clean Rh(111), band of the skeletal bend at C bonded to Ni, O and Rh (mixed with the skeletal bend at Ni bonded to three C and three Rh; skeletal bend at Rh bonded to C, Ni and 9 Rh; the higher in wavenumber of 2 such; 3 modes per cell) at the reacting site after the step Ni(CO)4 → Ni(CO)3* + CO*, 1.0 nm² per periodic cell by r²SCAN+rVV10 (remark: the product may have lower forms) => contribution of the assigned motion to the band 49 %
(0001)-oriented α-Al2O3 with a hydroxylated surface (15.3 bridging OH sites/nm²), band of the antisymmetric deformation of CH3 bonded to C (mixed with the scissor of CH2 bonded to two C; 2 modes per cell) at the reacting site after the step O-H* + Si(nPr)Cl3 → O-Si(nPr)Cl2* + HCl, 1.4 nm² per periodic cell by r²SCAN+rVV10 (remark: the product may have lower forms) => contribution of the assigned motion to the band 72 %
α-cristobalite SiO2(101) with 4.9 single silanols per nm², band of the bend of CH bonded to two C and Ru (the 8th highest in wavenumber of 8 such; 2 modes per cell) at the reacting site after the step Ru(chd)(CO)3 → Ru(chd)(CO)2* + CO (chd = 1,3-cyclohexadiene), 1.6 nm² cell by r²SCAN+rVV10 (remark: the product may have lower forms) => contribution of the assigned motion to the band 68 %